Calculated properties

GGA-PBEsol run on BaB2S4 (Cc), +2.4% biaxial strain in the (100) plane finished: hole mass (harmonic mean over directions) = 1.933 m_e, energy relative to the unstrained cell = 5.422 meV/atom, mean in-plane stress, positive in tension = 1.791 GPa
GGA-PBE run on matlockite (PbFCl) finished: hole mass (harmonic mean over directions) = 1.575 m_e